According to vdW-DF-C09, the (110) surface of tetragonal MoNb2Ni (space group P4/mmm, #123) (4.5 Å thick) has a near-Fermi-level density of states (DOS, window half-width ≈ 0.2 eV) of 0.839 states/eV per atom. At the GGA-PBEsol level, the (110) surface of tetragonal Al4CoCu3 (space group P4/mmm, #123) (8.2 Å thick) shows a near-Fermi-level density of states (DOS, window half-width ≈ 0.2 eV) of 0.369 states/eV per atom, a spin polarisation near the Fermi level of -17.15 % and a largest local spin magnetic moment μ_spin of 0.397 Bohr magnetons. According to BEEF-vdW, the (110) surface of tetragonal AlIn2Zr3 (space group P4/mmm, #123) (6.5 Å thick) has a near-Fermi-level density of states (DOS, window half-width ≈ 0.2 eV) of 1.140 states/eV per atom. At the HSEsol level, the (11-20) surface of trigonal Ga2MnRh3 (space group P-3m1, #164) (8.5 Å thick) shows a near-Fermi-level density of states (DOS, window half-width ≈ 0.2 eV) of 0.253 states/eV per atom, a spin polarisation near the Fermi level of -9.92 % and a largest local spin magnetic moment μ_spin of 4.379 Bohr magnetons. According to HSE06 hybrid DFT, the (110) surface of Sr2Ca2In2N (space group I41/amd) (9.1 Å film) has a near-Fermi-level density of states (DOS, window half-width ≈ 0.2 eV) of 0.254 states/eV per atom. According to GGA-PBEsol, the (110) surface of tetragonal GaNi2Sc3 (space group P4/mmm, #123) (9.0 Å thick) has a near-Fermi-level density of states (DOS, window half-width ≈ 0.2 eV) of 0.732 states/eV per atom. At the optPBE-vdW level, the (10-10) surface of rhombohedral AgGaIn2Sc4 (space group R-3m, #166) (5.6 Å thick) shows a near-Fermi-level density of states (DOS, window half-width ≈ 0.2 eV) of 1.262 states/eV per atom. According to GGA-PBEsol, the (010) surface of TaNiP (space group Pnma) (5.3 Å film) has a near-Fermi-level density of states (DOS, window half-width ≈ 0.2 eV) of 0.870 states/eV per atom. At the vdW-DF3-opt1 level, a (001) film of TiRh (about 8 Å thick) shows a near-Fermi-level density of states (DOS, window half-width ≈ 0.2 eV) of 0.854 states/eV per atom. At the GGA-PBEsol level, the (110) surface of tetragonal CaIr2Sn2 (space group P4/nmm, #129) (6.5 Å thick) shows a near-Fermi-level density of states (DOS, window half-width ≈ 0.2 eV) of 0.571 states/eV per atom. According to GGA-PBEsol, Sc2Pd3Au4 (space group C2/m) has a near-Fermi-level density of states (DOS, window half-width ≈ 0.2 eV) of 0.500 states/eV per atom. According to BEEF-vdW, the (010) surface of orthorhombic SiU (space group Pnma, #62) (7.0 Å thick) has a near-Fermi-level density of states (DOS, window half-width ≈ 0.2 eV) of 1.859 states/eV per atom, a spin polarisation near the Fermi level of 27.42 % and a largest local spin magnetic moment μ_spin of 1.754 Bohr magnetons. At the GGA-PBEsol level, the (11-20) surface of trigonal HfP2Sb2Zr3 (space group P3m1, #156) (3.8 Å thick) shows a near-Fermi-level density of states (DOS, window half-width ≈ 0.2 eV) of 0.541 states/eV per atom. At the GGA-PBEsol level, a (100) film of AgMgSr (roughly 8 angstroms thick, using the ordered phase's crystallographic axes, outermost silver atoms replaced by gold) shows a near-Fermi-level density of states (DOS, window half-width ≈ 0.2 eV) of 0.534 states/eV per atom. At the vdW-DF-C09 level, the (001) surface of tetragonal CaCo4In6 (space group I-42m, #121) (9.5 Å thick) shows a near-Fermi-level density of states (DOS, window half-width ≈ 0.2 eV) of 1.194 states/eV per atom and a largest local spin magnetic moment μ_spin of 1.082 Bohr magnetons. At the r²SCAN+rVV10 level, the (110) surface of tetragonal CuNb2Ti (space group P4mm, #99) (9.2 Å thick) shows a near-Fermi-level density of states (DOS, window half-width ≈ 0.2 eV) of 1.003 states/eV per atom. According to GGA-PBEsol, the (001) surface of orthorhombic AuLaZn2 (space group Cmcm, #63) (10.1 Å thick) has a near-Fermi-level density of states (DOS, window half-width ≈ 0.2 eV) of 0.746 states/eV per atom. According to GGA-PBEsol, the (110) surface of tetragonal Ag3CuLa4 (space group P4/mmm, #123) (5.2 Å thick) has a near-Fermi-level density of states (DOS, window half-width ≈ 0.2 eV) of 1.549 states/eV per atom. According to HISS, the (100) surface of tetragonal Ga2LaNiRh (space group P4/nmm, #129) (6.4 Å thick) (remark: doubtful) has a near-Fermi-level density of states (DOS, window half-width ≈ 0.2 eV) of 0.490 states/eV per atom. At the GGA-PBEsol level, the (010) surface of orthorhombic AlAu (space group Pnma, #62) (7.0 Å thick) (remark: doubtful) shows a near-Fermi-level density of states (DOS, window half-width ≈ 0.2 eV) of 0.316 states/eV per atom. At the r2SCAN meta-GGA level, the (101) surface of tetragonal Mg2Pd (space group I4/mcm, #140) (10.5 Å thick) shows a near-Fermi-level density of states (DOS, window half-width ≈ 0.2 eV) of 0.411 states/eV per atom. At the HSE06 hybrid DFT level, the (010) surface of monoclinic C6Nb5Ti (space group C2/m, #12) (14.1 Å thick) shows a near-Fermi-level density of states (DOS, window half-width ≈ 0.2 eV) of 0.263 states/eV per atom. At the SCAN+rVV10 level, monoclinic Al5CoNi4 (space group C2/m, #12) shows a near-Fermi-level density of states (DOS, window half-width ≈ 0.2 eV) of 0.471 states/eV per atom. At the HSE06 hybrid DFT level, the (0001) surface of trigonal PdRh2 (space group P-3m1, #164) (19.8 Å thick) shows a near-Fermi-level density of states (DOS, window half-width ≈ 0.2 eV) of 1.055 states/eV per atom. At the HSE06 hybrid DFT level, the (010) surface of HfTiMo2N4 (space group C2/m) (5.8 Å film) shows a near-Fermi-level density of states (DOS, window half-width ≈ 0.2 eV) of 0.229 states/eV per atom. At the GGA-PBEsol level, the (010) surface of Sr3ZnIn (space group Cmcm) (10.8 Å film) shows a near-Fermi-level density of states (DOS, window half-width ≈ 0.2 eV) of 0.700 states/eV per atom. According to GGA-PBEsol, the (001) surface of monoclinic Ge3PdSc3 (space group C2/m, #12) (12.3 Å thick) has a near-Fermi-level density of states (DOS, window half-width ≈ 0.2 eV) of 0.856 states/eV per atom. According to HSE06 hybrid DFT, rhombohedral Rh3Sn4 (space group R-3m, #166) has a near-Fermi-level density of states (DOS, window half-width ≈ 0.2 eV) of 0.342 states/eV per atom. At the r²SCAN+SOC level, the (010) surface of orthorhombic CaCuIrLa (space group Amm2, #38) (10.1 Å thick) shows a near-Fermi-level density of states (DOS, window half-width ≈ 0.2 eV) of 0.652 states/eV per atom. According to GGA-PBEsol, the (10-10) surface of hexagonal CrRu2 (space group P63/mmc, #194) (7.1 Å thick) has a near-Fermi-level density of states (DOS, window half-width ≈ 0.2 eV) of 1.180 states/eV per atom, a spin polarisation near the Fermi level of 23.78 % and a largest local spin magnetic moment μ_spin of 1.915 Bohr magnetons. At the optB88-vdW level, the (010) surface of monoclinic Au2La3Si4 (space group C2/m, #12) (6.4 Å thick) shows a near-Fermi-level density of states (DOS, window half-width ≈ 0.2 eV) of 0.637 states/eV per atom. According to HSE06 hybrid DFT, the (100) surface of Ta3NbV (space group C2/m) (19.8 Å film) has a near-Fermi-level density of states (DOS, window half-width ≈ 0.2 eV) of 1.071 states/eV per atom.